Simulation summary

- MoNbN2 [P-6m2]: DFT (PBE) DOS within ~0.4 eV of E_F 0.453 states/eV per atom
- C16 FeZr2, Mn incorporated on the Fe sublattice (Mn_Fe), 1 of 8 replaced: r²SCAN+rVV10 DOS within ~0.4 eV of E_F 1.002 states/eV per atom
- C14 SrMg2 [P63/mmc]: DFT (PBEsol) DOS within ~0.4 eV of E_F 0.735 states/eV per atom
- Cu3MgS2Se2 [P3m1], Ag incorporated on the Mg sublattice (Ag_Mg), 1 of 4 replaced: r²SCAN+SOC DOS within ~0.4 eV of E_F 0.642 states/eV per atom
- TaNb3CN3 [P4mm]: DFT-LDA DOS within ~0.4 eV of E_F 0.407 states/eV per atom
- Ag [Fm-3m]: WC (remark: doubtful) DOS within ~0.4 eV of E_F 0.283 states/eV per atom
- TiMnPd2Sb2 [R3m], neutral Sb vacancy (site 2 of 2), 24-atom cell: DFT-LDA DOS within ~0.4 eV of E_F 0.513 states/eV per atom, degree of spin polarisation around E_F 14.62 %, total spin moment per cell 16.76 μ_B, maximum local spin moment 3.854 μ_B
- NiCoSi4 [P4/mmm], neutral Si vacancy (V_Si), 24 atoms/cell: vdW-DF DOS within ~0.4 eV of E_F 0.310 states/eV per atom
- Nb2TaN3 [P21/m], F incorporated on the N sublattice (F_N) (next to 3 Nb and 3 Ta), 8.33% F-doped: DFT (PBE) DOS within ~0.4 eV of E_F 0.411 states/eV per atom
- D019 SnMg3, neutral Sn-on-Mg antisite defect (Sn_Mg), 24 atoms/cell: r2SCAN meta-GGA DOS within ~0.4 eV of E_F 0.366 states/eV per atom
- TiTaC2 [Pmmn], V substituting for Ti, 1 in 8: r²SCAN+SOC DOS within ~0.4 eV of E_F 0.293 states/eV per atom
- CuIr [R-3m]: DFT (PBE) DOS within ~0.4 eV of E_F 0.979 states/eV per atom
- HfTiN2 [P2/m]: DFT (PBE) DOS within ~0.4 eV of E_F 0.417 states/eV per atom
- zeta′-SnAu5: DFT (PBE) (remark: doubtful) DOS within ~0.4 eV of E_F 0.269 states/eV per atom
- MoNbS4 [Pmn21]: DFT-LDA DOS within ~0.4 eV of E_F 0.608 states/eV per atom
- HfTiCN [P4/mmm], Zr incorporated on the Hf sublattice (Zr_Hf), (001) biaxial strain ε_∥ = +0.5% (ordered-cell indexing), 12.5% Zr: DFT (PBEsol) DOS within ~0.4 eV of E_F 0.287 states/eV per atom
- NiCu3 [Pm-3m]: PW91 DOS within ~0.4 eV of E_F 0.540 states/eV per atom
- NiPt3Si4 [Pm], Al incorporated on the Si sublattice (Al_Si) (next to 2 Ni and 4 Pt), 1 of 16 replaced: DFT (PBEsol) DOS within ~0.4 eV of E_F 0.270 states/eV per atom
- InPdLi2 [F-43m], Ga incorporated on the In sublattice (Ga_In), 1 of 8 replaced: DFT (PBEsol) DOS within ~0.4 eV of E_F 0.372 states/eV per atom
- W3NbS7Se [P3m1], As incorporated on the S sublattice (As_S) (site 1 of 7), 1 of 21 replaced: rev-vdW-DF2 (remark: doubtful: the average over energy may be far from the value at the Fermi level itself, and can even change the other way) DOS within ~0.4 eV of E_F 0.229 states/eV per atom
- Rb [Im-3m]: rSCAN DOS within ~0.4 eV of E_F 0.860 states/eV per atom
- WHfCN [P3m1], F incorporated on the C sublattice (F_C), 1 of 9 replaced: DFT (PBEsol) DOS within ~0.4 eV of E_F 0.330 states/eV per atom
- Pb4C3Ge [P-4m2], neutral C vacancy (V_C) (site 1 of 2), 32 atoms/cell: r2SCAN meta-GGA DOS within ~0.4 eV of E_F 0.226 states/eV per atom
- AlCuNi [P3m1]: DFT (PBEsol) DOS within ~0.4 eV of E_F 0.580 states/eV per atom
- TiSnS4 [P2/m]: optB88-vdW DOS within ~0.4 eV of E_F 0.203 states/eV per atom
- AlAgMn2 [P4/mmm]: DFT (PBEsol) (remark: not the ground state) DOS within ~0.4 eV of E_F 0.802 states/eV per atom, degree of spin polarisation around E_F -33.73 %, maximum local spin moment 2.698 μ_B
- VZr3C4 [Pm-3m], Mo incorporated on the vanadium sublattice (Mo_V), 1 of 4 replaced: optB88-vdW DOS within ~0.4 eV of E_F 0.402 states/eV per atom
- Ni4Ti4GeSi3 [Pm]: DFT (PBE) (remark: doubtful: the average over energy may be far from the value at the Fermi level itself, and can even change the other way) DOS within ~0.4 eV of E_F 0.530 states/eV per atom
- rock-salt LaSe [Fm-3m]: vdW-DF DOS within ~0.4 eV of E_F 0.680 states/eV per atom
- NiMoSi [F-43m], Fe incorporated on the Ni sublattice (Fe_Ni), 1 of 8 replaced: DFT (PBE) DOS within ~0.4 eV of E_F 1.154 states/eV per atom, degree of spin polarisation around E_F 9.28 %, total spin moment per cell 5.709 μ_B, maximum local spin moment 0.672 μ_B
- Mg [Im-3m]: DFT-LDA DOS within ~0.4 eV of E_F 0.419 states/eV per atom, C11 38.05 GPa, C12 39.83 GPa, C44 33.61 GPa
- hexagonal antiperovskite Ba3LiN, In incorporated on the Li sublattice (In_Li), 1 of 6 replaced: DFT-LDA DOS within ~0.4 eV of E_F 0.801 states/eV per atom